DFT results

Crystal	Symmetry	Functional	Remark	Formation energy from the elements [eV atom⁻¹]
MgTl2Cl4	C2/m, #12	LDA	doubtful: it includes the strain energy of another functional's geometry	-1.5
Ni3Rh	Pm-3m, #221	RPA@PBEsol	doubtful: it includes the strain energy of another functional's geometry	0.0
BaCdAgGe2	I-4m2, #119	HSE06	doubtful: it includes the strain energy of another functional's geometry	-0.4
cobalt carbodiimide	P63/mmc, #194	PBEsol	-	0.2
MgTiPd2	Fm-3m, #225	SevenNet-0 (machine-learned potential)	-	-0.6
Cu2ZnTiS2Se2	Fmm2	PBEsol	-	-0.7
WAl	Cmcm, #63	HSE06	-	0.1
RuCu	Amm2, #38	r2SCAN+rVV10	-	0.3